DFT results

Formula, System, Functional, Remark, Stable charge across the gap of Si0.75Ge0.25 [e]
Si dangling bond (backed by three Si) with added CH3 near the interface of SiO2 on Si0.75Ge0.25(001) strained to Si, 0.8 Å from interface 2 on the Si₀.₇₅Ge₀.₂₅ side, HSE, one site in one model; shallow levels aren't counted; a lower structure may be missing; its depth differs with its charge, 0.00